formula & symmetry & functional & energy of formation [eV/atom] \\
\hline
LaNi2PC & Cmcm, orthorhombic & HSE06 & -0.38 \\